First-principles data

[r2SCAN+SOC] lanthanum gold gallium silicide (LaAu2GaSi) (space group P4/nmm), neutral silicon vacancy (V_{Si}), 40 atoms per supercell, pure elements as reference: formation energy = 1.76 eV